HSE gives rock-salt TlCl (space group Fm-3m) (+2% biaxial strain in the (110) plane) a calculated lowest direct bandgap of 3.379 eV, an elastic strain energy of 1.988 meV per atom and a mean in-plane stress σ$_∥$ (positive = tensile) of 0.509 GPa. In experiments on unstrained TlCl (CsCl structure, Pm-3m), the smallest direct gap is 3.41 eV (4.2 K, X6+ to X6-). HSE gives NaAlW$_2$O$_8$ (space group #164) (with the lattice vectors of InAlW$_2$O$_8$) a calculated lowest direct bandgap of 6.073 eV and a median energy of optical transitions of 10.38 eV. B3LYP+SOC gives Ba4CaO5 (space group I4/m) a calculated lowest direct bandgap of 3.936 eV. HSE predicts that Ag2InGaO4 (space group P-3m1) has a calculated lowest direct bandgap of 2.767 eV. r²SCAN gives Cd3SnTe3S (space group Cm) a calculated lowest direct bandgap of 1.184 eV. r²SCAN gives In$_2$Si$_2$O$_7$ (space group #227) ((001) plane strained biaxially by +2%) a calculated lowest direct bandgap of 2.821 eV. HSE predicts that Na$_2$SnBr$_4$ (space group #65) has a calculated lowest direct bandgap of 3.586 eV. evGW0@PBEsol gives Bi2Si3O9 (space group P63/m) (at 8 GPa) a calculated lowest direct bandgap of 5.555 eV. RS-DDH gives Ga$_2$Si$_2$O$_7$ (space group #12) (-3.6% axial strain in the [001] direction) a calculated lowest direct bandgap of 6.736 eV. r2SCAN+D3(BJ) gives C$_2$H$_3$As (space group #36) a calculated lowest direct bandgap of 3.097 eV. HSE predicts that GaAl$_3$BP$_5$ (space group #160) (with the lattice vectors of GaAl$_3$BAs$_5$) has a calculated lowest direct bandgap of 1.532 eV. HSE gives a sheet of CdPb5O6 (on the lattice of CdSn5O6) a calculated lowest direct bandgap of 2.904 eV. r²SCAN predicts that Hf4ZrTiN4O6 (space group Cm) (at 6 GPa) has a calculated lowest direct bandgap of 2.834 eV. M11 gives C$_8$H$_{10}$N$_2$O$_6$ (space group #1) (-2.4% axial strain in the [100] direction) a calculated lowest direct bandgap of 9.919 eV. r²SCAN predicts that KH$_2$PO$_3$Se (space group #8) has a calculated lowest direct bandgap of 4.643 eV. evGW0@r2SCAN predicts that SnPt$_2$S$_3$Se$_3$ (space group #156) (-2.4% (0001) biaxial strain, out-of-plane dimension fixed) has a calculated lowest direct bandgap of 1.773 eV. HSE06+D3(BJ) predicts that SiH$_3$BrClF (space group #62) has a calculated lowest direct bandgap of 3.839 eV. HSE06+D3 gives C$_{10}$H$_6$Se$_2$ (space group #2) ((001) plane strained biaxially by +2%) a calculated lowest direct bandgap of 3.266 eV. HSE06@PBE gives ordered In$_{0.625}$Ga$_{0.375}$Te (space group #156) a calculated lowest direct bandgap of 0.860 eV. GGA-PBEsol gives SnGe3Si6 (space group I-4m2) a calculated lowest direct bandgap of 0.192 eV. HSE gives wolframite-type GaTaO$_4$ (space group #13) ((001) plane strained biaxially by +1%) a calculated lowest direct bandgap of 5.404 eV, an elastic strain energy of 2.429 meV per atom and a mean in-plane stress σ$_∥$ (positive = tensile) of 3.609 GPa. HSE gives WTe$_2$ (space group #187) ((0001) plane strained biaxially by -1%) a calculated lowest direct bandgap of 1.519 eV. HSE gives kyanite (Al2SiO5) (space group P-1) (-1.2% biaxial strain in the (100) plane) a calculated lowest direct bandgap of 8.029 eV. In the lab, unstrained Al2SiO5 (kyanite, P-1) shows a band gap of 9.4 eV (300 K, normal-incidence specular reflectance). HSE predicts that Ga$_4$In$_3$P$_5$As$_2$ (space group #160) ((0001) plane strained biaxially by -1.5%) has a calculated lowest direct bandgap of 1.047 eV.